Calculated properties

Within DFT (r2SCAN), a neutral missing Mg atom (v_Mg) in cubic PbMgPrLa [F-43m, No. 216] (Mg-rich chemical potentials) is found to have a formation energy of 0.27 eV.

A neutral missing Rh atom (v_Rh) in CsCl-type InRh (Rh-rich chemical potentials) was studied in DFT (r2SCAN), where its formation energy equals 0.65 eV.